Simulation summary

## Ni3Rh(0001) surface in P63/mmc, t_film = 8.2 Å
DFT-r2SCAN results
spin polarization near EF: -76.04 %
maximum site-projected spin moment: 1.041 μB

## Cs2KVCl6 in Fm-3m, Cr substituting for V, 1 in 4
vdW-DF-C09 results
spin polarization near EF: 100 %
total spin magnetic moment of the cell: 9 μB
maximum site-projected spin moment: 2.884 μB

## Al3Fe4V in P4/mmm
DFT-PBEsol results
remark: doubtful: the average over energy may be far from the value at the Fermi level itself, and can even change the other way
spin polarization near EF: -42.29 %

## Ga3CoZr2(10-10) surface in P63/mmc, t_film = 4.5 Å
EV93 results
remark: doubtful
spin polarization near EF: -4.11 %

## NiCoFe3(110) surface in P4mm, t_film = 3.5 Å
DFT-PBEsol results
remark: doubtful
spin polarization near EF: -69.12 %

## HoCoIn5 in P4/mmm, Ni substituting for Co, 1 in 4
TASK results
spin polarization near EF: -34.68 %
total spin magnetic moment of the cell: 14.44 μB
maximum site-projected spin moment: 3.623 μB

## Pt2CoRh in R-3m
DFT-HSE06 results
remark: doubtful: the cells may be in different spin or electronic states, so their differences needn't come from the stated change
spin polarization near EF: -12.11 %

## Bi2NdLi3(10-10) surface in P-3m1, t_film = 4.0 Å
DFT-PBEsol results
remark: doubtful
spin polarization near EF: 67.29 %

## Mn4NbTi3 in Pmmm, Cd substituting for Mn (next to 4 Nb and 4 Ti), 6.25% Cd-doped
DFT-PBEsol results
spin polarization near EF: -16.38 %
total spin magnetic moment of the cell: 3.332 μB
maximum site-projected spin moment: 0.413 μB

## Au5Sn in R32, Co substituting for Sn, 1 in 4
DFT-PBEsol results
spin polarization near EF: -27.50 %
total spin magnetic moment of the cell: 1.934 μB
maximum site-projected spin moment: 1.863 μB

## VTe4 in P4/nbm, 2D sheet, 1-layer slab
DFT-r2SCAN results
remark: doubtful
spin polarization near EF: 30.92 %

## CoIrMnGe in F-43m, Sn substituting for Ge, 12.5% Sn-doped
DFT-r2SCAN results
remark: doubtful
spin polarization near EF: 79.38 %